PET-OMAD-S (machine-learned potential) predicts that Hf3RhPd2Al3(10-10) surface (P-62m) (6.2-Å-thick slab) has an E_surf of 2.0 J m⁻². DFT (r2SCAN) predicts that Sc5PtNi4(110) surface (P4/mmm) (8.9-Å-thick slab) (remark: doubtful) has a D(E) averaged from about 0.2 eV below to about 0.2 eV above EF of 0.653 states/eV per atom.